First-principles data

formula, symmetry, functional, result
Ga12PdY4, Im-3m, r²SCAN, states at the Fermi level per eV per atom of its element (Y 4d) 0.23; states at the Fermi level per eV per atom of its element (Pd 4d) 0.080; states at the Fermi level per eV per atom of its element (Ga 4s) 0.052; states at the Fermi level per eV per atom of its element (Ga 4p) 0.12
CaBe2Ge2-type Ir2HoSi2, -, r²SCAN, states at the Fermi level per eV per atom of its element (Ho 5d) 0.61; states at the Fermi level per eV per atom of its element (Ir 5d) 0.34; states at the Fermi level per eV per atom of its element (Si 3p) 0.30
Al2Cu2PdCoTi2, P-4m2, r²SCAN, states at the Fermi level per eV per atom of its element (Ti 3d) 0.92; states at the Fermi level per eV per atom of its element (Co 3d) 0.35; states at the Fermi level per eV per atom of its element (Pd 4d) 0.13; states at the Fermi level per eV per atom of its element (Cu 3d) 0.18; states at the Fermi level per eV per atom of its element (Al 3p) 0.24
ZrNi2Te3, P21/m, r2SCAN+rVV10, states at the Fermi level per eV per atom of its element (Ni 3d) 1.03; states at the Fermi level per eV per atom of its element (Zr 4d) 0.49; states at the Fermi level per eV per atom of its element (Te 5s) 0.013; states at the Fermi level per eV per atom of its element (Te 5p) 0.48
ZrCu2Rb2Se4, C2/m, r2SCAN+rVV10, states at the Fermi level per eV per atom of its element (Cu 3d) 0.067; states at the Fermi level per eV per atom of its element (Zr 4d) 0.15; states at the Fermi level per eV per atom of its element (Se 4p) 0.055
Ti5Ge3N, P63/mcm, r²SCAN, states at the Fermi level per eV per atom of its element (Ti 3d) 0.81; states at the Fermi level per eV per atom of its element (Ge 4s) 0.004; states at the Fermi level per eV per atom of its element (Ge 4p) 0.084; states at the Fermi level per eV per atom of its element (N 2p) 0.071
CuYbFrS3, Cmcm, r2SCAN+rVV10, states at the Fermi level per eV per atom of its element (Yb 5d) 0.051; states at the Fermi level per eV per atom of its element (Yb 4f) 0.72; states at the Fermi level per eV per atom of its element (Cu 3d) 0.55; states at the Fermi level per eV per atom of its element (S 3p) 0.53
Mn2CuAl3, P4/mmm, r²SCAN, states at the Fermi level per eV per atom of its element (Mn 3d) 0.62; states at the Fermi level per eV per atom of its element (Cu 3d) 0.046; states at the Fermi level per eV per atom of its element (Al 3p) 0.18
Pd5SbAs, P4/mmm, r²SCAN, states at the Fermi level per eV per atom of its element (Pd 4d) 0.51; states at the Fermi level per eV per atom of its element (Sb 5s) 0.11; states at the Fermi level per eV per atom of its element (Sb 5p) 0.81; states at the Fermi level per eV per atom of its element (As 4s) 0.10; states at the Fermi level per eV per atom of its element (As 4p) 0.60
BaPd6As2, P4/mmm, r²SCAN, states at the Fermi level per eV per atom of its element (Ba 5d) 0.45; states at the Fermi level per eV per atom of its element (Pd 4d) 0.58; states at the Fermi level per eV per atom of its element (As 4s) 0.036; states at the Fermi level per eV per atom of its element (As 4p) 0.66
Ag2IrMg8, C2/m, r²SCAN, states at the Fermi level per eV per atom of its element (Ir 5d) 0.44; states at the Fermi level per eV per atom of its element (Ag 4d) 0.022
InTa2S4, Imm2, r²SCAN, states at the Fermi level per eV per atom of its element (In 5s) 0.025; states at the Fermi level per eV per atom of its element (In 5p) 0.061; states at the Fermi level per eV per atom of its element (Ta 5d) 0.83; states at the Fermi level per eV per atom of its element (S 3p) 0.089
In3AgBa, I4mm, r²SCAN, states at the Fermi level per eV per atom of its element (Ba 5d) 0.46; states at the Fermi level per eV per atom of its element (Ag 4d) 0.055; states at the Fermi level per eV per atom of its element (In 5s) 0.068; states at the Fermi level per eV per atom of its element (In 5p) 0.38
Sc8PTe3Se3, R-3m, r²SCAN, states at the Fermi level per eV per atom of its element (Sc 3d) 0.70; states at the Fermi level per eV per atom of its element (P 3p) 0.017; states at the Fermi level per eV per atom of its element (Te 5s) 0.003; states at the Fermi level per eV per atom of its element (Te 5p) 0.055; states at the Fermi level per eV per atom of its element (Se 4p) 0.035
Au8Ca, I4/mmm, r²SCAN, states at the Fermi level per eV per atom of its element (Ca 3d) 0.26; states at the Fermi level per eV per atom of its element (Au 5d) 0.091
Ir3TiY2Si4, P-4m2, r²SCAN, states at the Fermi level per eV per atom of its element (Y 4d) 0.64; states at the Fermi level per eV per atom of its element (Ti 3d) 1.32; states at the Fermi level per eV per atom of its element (Ir 5d) 0.53; states at the Fermi level per eV per atom of its element (Si 3p) 0.36